Computed values

α-quartz SiO2(0001) with 9.7 geminal silanols per nm², reaction O-H* + SiMe3(NMe2) → O-SiMe3* + HNMe2 (first ligand exchange), 1.44 nm² cell / r2SCAN+rVV10 / zero-point correction to the activation barrier (from the adsorbed state): 0.07 eV / zero-point correction to the transition-state energy (relative to the separated reactants): 0.03 eV / zero-point correction to the adsorption energy before reaction: -0.03 eV / zero-point correction to the reaction energy (from the separated reactants to the separated products): 0.04 eV
H/Si(001)-(2×1), H-covered everywhere but the reaction site, reaction Cl* + H* → HCl(g) (recombinative desorption) with one atom from each of two neighbouring top atoms that aren't dimerised (SiH-Cl and SiH-H), 2.36 nm² cell / r2SCAN+rVV10 / zero-point correction to the activation barrier: -0.09 eV / zero-point correction to the reaction energy (to the separated products): -0.07 eV
hydrogen-covered silicon (001) 2×1 surface, reaction SiH3(g) + H* → SiH4(g) (abstraction by a radical) at a surface Ge atom next to Ge, 2.36 nm² cell / r2SCAN+rVV10 / zero-point correction to the activation barrier (from the adsorbed state): -0.05 eV / zero-point correction to the transition-state energy (relative to the separated reactants): 0.00 eV / zero-point correction to the adsorption energy before reaction: 0.05 eV / zero-point correction to the reaction energy (from the separated reactants to the separated products): 0.07 eV